Cd6Zn6S9TeSe2 [P31m, No. 157]
functional: PBEsol
orientationally averaged effective hole mass (harmonic average): 0.296 m0
energy of mixing ΔE_mix (reference states: Cd2Zn2S3Se and Cd2Zn2S3Te, both in space group P3m1): -1.521 meV per atom

Pd7Au3 intermetallic [C2/m, No. 12]
functional: PBEsol
cell volume per atom: 15 Å3/atom

magnesium gallium germanide Mg2GaGe [P2_1/m, No. 11], (010) slab, 7.9 Å thick layer
functional: SOGGA
DOS near E_F (about ±0.2 eV): 0.428 states/eV per atom

Li4SnPbS4Se2 [Cm, No. 8]
functional: PBEsol
electron effective mass m*: 0.67 m0